{"compound": "interstitial H near the interface of HfO2 on Si(001)", "system": "0.7 Å into the amorphous HfO2 from interface 1, the upper (001) face of Si against HfO2, bonded to 1 O at charge +1, bonded to 1 Hf + 1 Si at charge -1", "method": "HSE06", "remark": "one site in one model; shallow levels aren't counted; its depth differs with its charge", "single stable charge state over the full range of E_F in the Si gap [e]": 1}
{"compound": "Si dangling bond (backed by two O and one Si) with Sb in place of the Si near the interface of SiO2 on Si(001) (model 2)", "system": "at a depth of 0.9 Å in amorphous SiO₂ from interface 1", "method": "HSE06", "remark": "one site in one model; shallow levels aren't counted", "single stable charge state over the full range of E_F in the Si gap [e]": 0.00}
{"compound": "Si_3≡Si• + O near the Si₂N₂O/Si(001) interface", "system": "located in Si, interface 2 at a distance of 1.0 Å", "method": "HSE06", "remark": "one site in one model; shallow levels aren't counted; a lower structure may be missing; the passivant also bonds to other atoms", "single stable charge state over the full range of E_F in the Si gap [e]": -1}
{"compound": "nitrogen vacancy near the Si₃N₄/Si(111) interface", "system": "4.5 Å deep in the a-Si₃N₄ layer measured from interface 1, bonded to 3 Si", "method": "TASK", "remark": "one site in one model; shallow levels aren't counted", "single stable charge state over the full range of E_F in the Si gap [e]": -1}